Computed values

Crystal & System & Functional & Remark & Result \\
\hline
bare W(110) & reaction HfCl4 → HfCl3* + Cl* at a full inhibitor layer of (3-aminopropyl)triethoxysilane (bound by APTES → SiC7H18NO2* + C2H5O*; 1.3 per nm²), less one molecule per cell,, 1.48 nm² cell, gas at 10 Pa & transition-state theory on rev-vdW-DF2//r²SCAN+rVV10 & not checked against measurements; with estimated vibrations & Arrhenius activation energy of the reaction from the adsorbed state (250 °C) 0.23 eV; log10 of the rate constant of the reaction from the adsorbed state in s⁻¹ (250 °C) 10.9; log10 of the reverse rate constant in s⁻¹ (250 °C) 12.0; log10 of the forward rate per site in s⁻¹, ignoring the reverse reaction (250 °C) 4.1 \\
amorphous HfO2 with 6.7 OH per nm² & reaction O-[C3H9Si]* + Hf(OiPr)4 → O-Hf(OiPr)3* + [C3H9Si]OiPr (Hf(OiPr)4 = tetraisopropoxohafnium) at a full inhibitor layer of (dimethylamino)trimethylsilane (bound by SiMe3(NMe2) + H* → SiC3H9* + C2H7N; 2.5 per nm²), 1.19 nm² cell, gas at 10 Pa & transition-state theory on r²SCAN+rVV10 & not checked against measurements; crowded by its periodic images; one patch of a glass that a learned potential made; with estimated vibrations & log10 of the net rate per site in s⁻¹, ignoring competing reactions (150 °C) -9.9; log10 of the net rate per site in s⁻¹, ignoring competing reactions (250 °C) -9.5; log10 of the net rate per site in s⁻¹, ignoring competing reactions (350 °C) -9.2 \\
bare ruthenium(0001) & (cyclopentadienyl)tris(dimethylamido)hafnium adsorbed on a full inhibitor layer of (dimethylamino)dimethyl(octyl)silane (bound by SiMe2(nOct)(NMe2) → SiC12H28N* + ½ H2; 1.9 per nm²), less one molecule per cell,, at a gas pressure of 10 Pa, in a 1.57 nm² simulation cell & transition-state theory on optB88-vdW//r²SCAN+rVV10 & not checked against measurements; a better pose may have been missed; the inhibitors move aside, over an unknown barrier; the reference layer relaxed to a lower form; with estimated vibrations & log10 of the equilibrium fractional coverage by the intact molecule, ignoring reactions (250 °C) -1.9 \\
bare (100) face of TiN & reaction C5H9O2* → C5H9O* + O* at a full inhibitor layer of pivalic acid (bound by tBuCOOH → C5H9O2* + ½ H2; 3.9 per nm²), supercell area of 1.78 nm² & r²SCAN+rVV10 & this method missed its lab check on layers' densities and losses & activation barrier 1.98 eV \\
pair of bare Cu(111) and, as its reference, amorphous InGaZnO$_4$ with 6.9 OH/nm² & initial uptake of methoxo(methyl)bis(methylcyclopentadienyl)hafnium with no inhibitor, precursor pressure of 10 Pa & transition-state theory on rev-vdW-DF2//r²SCAN+rVV10 (no better than guessing on published processes) & this method missed its lab check on sticking probabilities; first steps on ideal surfaces, not a film's selectivity; one patch of a glass that a learned potential made; the limits are for a further step that takes 1 s or no time; the slab has a lower form; this approach missed its lab check on selectivity; uptake on Cu(111) may be too high & lower limit of log10 of the uptake rate on Cu(111) over that on InGaZnO4 (150 °C) -11.7; lower limit of log10 of the uptake rate on Cu(111) over that on InGaZnO4 (250 °C) -10.2; lower limit of log10 of the uptake rate on Cu(111) over that on InGaZnO4 (350 °C) -8.4; upper limit of log10 of the uptake rate on Cu(111) over that on InGaZnO4 (150 °C) -3.4; upper limit of log10 of the uptake rate on Cu(111) over that on InGaZnO4 (250 °C) -3.5; upper limit of log10 of the uptake rate on Cu(111) over that on InGaZnO4 (350 °C) -2.8 \\
amorphous SiO2 with 4.1 OH per nm² & bis(ethylcyclopentadienyl)ruthenium adsorbed on a full inhibitor layer of phenylphosphonic acid (bound by PhPO3H2 + OH* → PC6H6O3* + H2O; 3.4 per nm²), 1.45 nm² cell & r²SCAN+rVV10 & one patch of a glass that a learned potential made; the slab has a lower form & shortest distance from the molecule's C to an inhibitor's H 2.63 Å; height of the precursor's Ru above the undisturbed layer's top heavy atom 1.4 Å; net Bader charge of the adsorbed molecule 0.01 e \\
H-passivated 4H-SiC(0001) with one H atom per top-layer Si & MoCl5 adsorbed, supercell area of 0.98 nm² & rev-vdW-DF2//r²SCAN+rVV10 & not checked against measurements; on the hexagonally stacked one of this polytype's two terraces & molecular adsorption energy (negative if bound) -0.35 eV \\
wurtzite CoO(0001) with 5.7 bridging OH per nm² (a model of cobalt's native oxide) & reaction HfCl4 → HfCl3* + Cl* at a full inhibitor layer of 3-hexyne (bound by hexyne + H* → C6H11*; 2.8 per nm²), less one molecule per cell,, 1.40 nm² cell, gas at 10 Pa & transition-state theory on rev-vdW-DF2//r²SCAN+rVV10 & not checked against measurements; the product can fall back, so it assumes a further step that takes 1 s; this method nearly closes the oxide's gap; with estimated vibrations & log10 of the net rate per site in s⁻¹, ignoring competing reactions (150 °C) 0.3; log10 of the net rate per site in s⁻¹, ignoring competing reactions (250 °C) 0.4; log10 of the net rate per site in s⁻¹, ignoring competing reactions (350 °C) 0.6 \\